Computed values

[r2SCAN meta-GGA] SrRu₂Sn₂ (No. 139): net spin moment = 0.00 Bohr magnetons per atom
[HSE06 hybrid DFT] GdCuO₃ (No. 167): net spin moment = 0.00 Bohr magnetons per atom
[r2SCAN meta-GGA] ScPdSi (No. 62): net spin moment = 0.00 Bohr magnetons per atom
[r²SCAN+U] CuMgTiNbO₆ (No. 148): net spin moment = 0.00 Bohr magnetons per atom
[r²SCAN+rVV10] TlTa7Mo2N10 (Pmn21): net spin moment = 0.00 Bohr magnetons per atom
[r2SCAN meta-GGA] Sc₅In₇Pb₈ (No. 87): net spin moment = 0.00 Bohr magnetons per atom
[r2SCAN meta-GGA] MgS₂O₇ (No. 2): net spin moment = 0.00 Bohr magnetons per atom
[DFT (PBEsol)] MgNiIrIn (No. 216): net spin moment = 0.00 Bohr magnetons per atom
[r2SCAN meta-GGA] Pd3Bi (Pmma): net spin moment = 0.00 Bohr magnetons per atom
[r2SCAN meta-GGA] CuIr₂O₆ (No. 65) (remark: the magnetic order is undecided): net spin moment = 0.00 Bohr magnetons per atom
[r²SCANh] Tl₄Sr₈Nb₁₁MoO₃₉N (No. 1): net spin moment = 0.00 Bohr magnetons per atom
[r²SCAN+rVV10] Zn₂Al₄Cr₆Te₁₅ (No. 157) (remark: the magnetic order is undecided): net spin moment = 0.81 Bohr magnetons per atom
[r2SCAN meta-GGA] MnFe₃SiTe₂Cl₂ (No. 156) (remark: the magnetic order is undecided): net spin moment = 0.20 Bohr magnetons per atom
[DFT (PBEsol)] Ta₃AuC₂As (No. 11): net spin moment = 0.00 Bohr magnetons per atom
[r²SCAN+rVV10] ThOs2P2 (P4/nmm): net spin moment = 0.00 Bohr magnetons per atom
[r2SCAN meta-GGA] Y2NiGe3 (Fddd): net spin moment = 0.00 Bohr magnetons per atom
[HSE06 hybrid DFT] LaAc₃O₃(O₂)₃ (No. 2): net spin moment = 0.00 Bohr magnetons per atom
[r2SCAN meta-GGA] MgTaCN (P4/mmm): net spin moment = 0.00 Bohr magnetons per atom
[r2SCAN meta-GGA] Sr₃Sc₂N₄ (No. 52): net spin moment = 0.00 Bohr magnetons per atom
[r2SCAN meta-GGA] Na₂Nb₂MoO₆ (No. 20): net spin moment = 0.00 Bohr magnetons per atom
[r²SCAN+rVV10] MgGaPSe (No. 160): net spin moment = 0.00 Bohr magnetons per atom
[rev-vdW-DF2] InO(NO₃) (No. 14): net spin moment = 0.00 Bohr magnetons per atom
[r2SCAN meta-GGA] ThTc2B2 (Fddd) (remark: the magnetic order is undecided): net spin moment = 0.11 Bohr magnetons per atom
[HSE06 hybrid DFT] HfTaC₂ (No. 166): net spin moment = 0.00 Bohr magnetons per atom